First-principles data

| Crystal | Case | Functional | Remark | Result |
|---|---|---|---|---|
| the gas-phase reaction SiH3Me + H2O → SiH3(OH) + CH4 | - | r2SCAN-D4//PBE0-D3(BJ) | - | enthalpy change of the reaction at 298 K -87.0 kJ mol⁻¹ |
| gas-phase reaction H2O + SiH(NH2)3 → H2 + Si(OH)(NH2)3 | second reactant: a molecular model of a hydride on nitride; surface modeled: silicon nitride | CCSD(T)//ωB97X-D3(BJ) | not checked against measurements | ΔH of reaction at 298 K -108.1 kJ mol⁻¹ |
| gas-phase reaction IrCl(cod) + SiH4 → IrH(cod) + SiH3Cl | cod: 1,5-cyclooctadiene | PBE0-D3(BJ) | not checked against measurements | enthalpy change of the reaction at 298 K 51.0 kJ mol⁻¹; entropy of reaction, ΔS_rxn (T = 298 K, P = 1 bar) 16 J/(mol K) |
| the gas-phase protolysis WF6 + HCOOH → W(HCOO)F5 + HF | - | CCSD(T)//ωB97X-D3(BJ) | the same calculation in ωB97M-V missed its lab check on transition metals' reaction enthalpies | ΔH of reaction at 298 K 40.6 kJ mol⁻¹ |
| gas-phase reaction TaI3 → TaI2 + I | - | ωB97M(2)//PBE0-D3(BJ) | not checked against measurements; a ground state's spin is unsure | molar reaction enthalpy at 298 K 321.2 kJ mol⁻¹ |
| gas-phase reaction MoH2Cp2 + Si(NH2)4 → MoH2(NHSi(NH2)3)Cp + CpH | second reactant: a molecular model of an amino group; surface modeled: silicon nitride | PW6B95-D3(BJ)//ωB97X-D3(BJ) | not checked against measurements; the new group bends back onto the metal, which a surface may not allow | ΔH of reaction at 298 K 151.8 kJ mol⁻¹ |
| gas-phase reaction CH2CO → CH2 + CO | - | ωB97M(2)//PBE0-D3(BJ) | not checked against measurements | molar reaction enthalpy at 298 K 330.1 kJ mol⁻¹ |
| gas-phase reaction MoO2Br2 + Si(NH2)(OSiH3)3 → MoO2(NH2)Br + SiBr(OSiH3)3 | second reactant: a molecular model of an amino group on oxide; surface modeled: silicon oxynitride | CCSD(T)//ωB97X-D3(BJ) | not checked against measurements | ΔH of reaction at 298 K 23.6 kJ mol⁻¹ |
| gas-phase reaction Al(C2H5)2I → Al(C2H5)I + C2H5 | - | ωB97M-V//PBE0-D3(BJ) | not checked against measurements | molar reaction enthalpy at 298 K 324.0 kJ mol⁻¹ |
| the gas-phase reaction Ti(NEtMe)4 + H2 → TiH(NEtMe)3 + HNEtMe | - | r2SCAN-D4//PBE0-D3(BJ) | not checked against measurements | enthalpy change of the reaction at 298 K 92.5 kJ mol⁻¹ |
| gas-phase reaction SiH3(NMe2) + HF → SiH3F + HNMe2 | - | r2SCAN-D4//PBE0-D3(BJ) | not checked against measurements | enthalpy change of the reaction at 298 K -79.3 kJ mol⁻¹ |
| the gas-phase reaction Mg(iBu)2 → MgH(iBu) + Me2C=CH2 | - | r2SCAN-D4//PBE0-D3(BJ) | not checked against measurements | enthalpy change of the reaction at 298 K 86.6 kJ mol⁻¹ |
| gas-phase reaction SiCl3(CH2CH2CH3) + SiF(OH)(OSiH3)2 → SiCl2(CH2CH2CH3)(OSiF(OSiH3)2) + HCl | second reactant: a molecular model of a silanol beside a fluoride; surface modeled: silica | ωB97M-V//ωB97X-D3(BJ) | not checked against measurements | ΔH of reaction at 298 K -42.6 kJ mol⁻¹; ΔG_r at 1 bar and 100 °C -16.6 kJ mol⁻¹; ΔG_r at 1 bar and 200 °C -9.5 kJ mol⁻¹; ΔG_r at 1 bar and 300 °C -2.4 kJ mol⁻¹; ΔG_r at 1 bar and 400 °C 4.7 kJ mol⁻¹ |
| the gas-phase reaction GeCl3(NiPr2) → GeHCl3 + iPrN=CMe2 | - | PBE0-D3(BJ) | not checked against measurements | enthalpy change of the reaction at 298 K 94.0 kJ mol⁻¹; entropy of reaction, ΔS_rxn (T = 298 K, P = 1 bar) 190 J/(mol K) |
| gas-phase reaction V(OEt)4 → V(OH)(OEt)3 + C2H4 | - | r2SCAN-D4//PBE0-D3(BJ) | not checked against measurements | enthalpy change of the reaction at 298 K 73.5 kJ mol⁻¹ |
| gas-phase reaction Mg(acac)2 + H2O → Mg(OH)(acac) + Hacac | acac: acetylacetonato | ωB97M-V//PBE0-D3(BJ) | not checked against measurements | enthalpy change of the reaction at 298 K 139.3 kJ mol⁻¹; reaction Gibbs energy, Δ_rG, at T = 298 K and p = 1 bar 120 kJ mol⁻¹; reaction Gibbs energy, Δ_rG, at T = 500 K and p = 1 bar 105 kJ mol⁻¹; reaction Gibbs energy, Δ_rG, at T = 700 K and p = 1 bar 90 kJ mol⁻¹ |
| gas-phase reaction MoCl3 → MoCl2 + Cl | - | optB88-vdW//PBE0-D3(BJ) | - | molar reaction enthalpy at 298 K 406.1 kJ mol⁻¹ |
| gas-phase reaction TaCl4(OtBu) → TaCl4(OH) + Me2C=CH2 | - | ωB97M(2)//PBE0-D3(BJ) | not checked against measurements | enthalpy change of the reaction at 298 K 104.6 kJ mol⁻¹ |
| gas-phase protolysis Cu(Me-amd) + HCl → CuCl + HMe-amd | HMe-amd: N,N'-dimethylacetamidine, Me-amd: N,N'-dimethylacetamidinate | ωB97M-V//ωB97X-D3(BJ) | this method missed its lab check on transition metals' reaction enthalpies | ΔH of reaction at 298 K -78.0 kJ mol⁻¹; ΔG_r at 1 bar and 100 °C -83.7 kJ mol⁻¹; ΔG_r at 1 bar and 200 °C -85.4 kJ mol⁻¹; ΔG_r at 1 bar and 300 °C -87.1 kJ mol⁻¹; ΔG_r at 1 bar and 400 °C -88.7 kJ mol⁻¹ |
| gas-phase reaction SiI4 + H2O → SiI3(OH) + HI | - | ωB97M(2)//PBE0-D3(BJ) | - | enthalpy change of the reaction at 298 K -22.2 kJ mol⁻¹ |
| the gas-phase abstraction MoO2Br2 + SiH3 → MoO2Br + SiH3Br | - | r2SCAN-D4//ωB97X-D3(BJ) | the same calculation in ωB97M-V missed its lab check on transition metals' reaction enthalpies | ΔH of reaction at 298 K -8.1 kJ mol⁻¹ |
| gas-phase formation of BCl₂SiCl₃ and SiCl₄ from BCl₃ and Si₂Cl₆ by silylation | - | PW6B95-D3(BJ)//ωB97X-D3(BJ) | not checked against measurements | ΔH of reaction at 298 K 1.2 kJ mol⁻¹ |
| gas-phase reaction BH2OCH(CH2N(CH3)2)(CH3) → BH2OCH(CH2NCH3)(CH3) + CH3 | - | PBE0-D3(BJ) | not checked against measurements | molar reaction enthalpy at 298 K 275.6 kJ mol⁻¹; ΔS_reaction (T = 298 K, P = 1 bar) 188 J/(mol K) |
| gas-phase reaction SiH3N(C(CH3)(NCH3))(CH3) → SiH3NC(CH3)(NCH3) + CH3 | - | ωB97M(2)//PBE0-D3(BJ) | not checked against measurements; a species has a lower, rearranged form | molar reaction enthalpy at 298 K 353.5 kJ mol⁻¹ |